Computed values

PBEsol predicts that TaVS5 [Amm2] has a net spin moment of 0.1 μ_B/atom.

SevenNet-l3i5 (machine-learned potential) gives Ca3SnNb2O9 [P-3m1] an atomic volume of 15 A^3/atom.

rVV10 predicts that a freestanding sheet of ordered As2S0.5Se2.5 has a valence band maximum below the vacuum level of 5.3 eV.

PBEsol gives Ba2OS [No. 166] (-1% biaxial strain in the (0001) plane) a softest optical mode frequency at q = 0 (negative if unstable) of 65.07 cm-1, an average high-frequency dielectric constant of 4.954 and an orientationally averaged refractive index in the long-wavelength limit of 2.226.